{"formula": "vacuum-separated Hf0.5Zr0.5O2 (100) slab containing 7 cation layers and constructed from the monoclinic structure (space group P21/c)", "case": "plane-by-plane Hf/Zr ordering, uncovered surfaces", "xc": "r²SCAN on r²SCAN+rVV10 geometries", "remark": "not checked against measurements", "surface energy per unit area (mean of both faces) [J/m2]": 2.05, "ΔE_tot w.r.t. the bulk P21/c phase [meV per cation]": 502.0, "absolute vacuum-level difference between the two surfaces [eV]": 0.22}
{"formula": "a free-standing (211) film of 5 cation layers cut from antipolar orthorhombic (Pbca) HfO2", "case": "indexed on a 10.0 × 5.2 × 5.0 Å cell, at -3% biaxial strain, bare", "xc": "one-shot HSE06 on r²SCAN+rVV10 orbitals and geometries", "remark": "not checked against measurements", "surface energy per unit area (mean of both faces, relative to the equally strained crystal) [J/m2]": 1.04, "energy with respect to strain-free monoclinic bulk (P21/c) [meV per cation]": 425.5, "energy of the equally strained parent crystal relative to the unstrained bulk monoclinic (P21/c) phase [meV per cation]": 151.9}
{"formula": "a free-standing (112) film of 8 cation layers cut from tetragonal (P42/nmc) ZrO2", "case": "indexed on a 3.6 × 3.6 × 5.2 Å cell, at +3% biaxial strain, bare", "xc": "HSE06 on r²SCAN+rVV10 geometries", "remark": "not checked against measurements; it may have no barrier to the lower form; only metastable", "surface energy per unit area (mean of both faces, relative to the equally strained crystal) [J/m2]": 1.47, "energy with respect to strain-free monoclinic bulk (P21/c) [meV per cation]": 592.7, "absolute vacuum-level difference between the two surfaces [eV]": 0.01}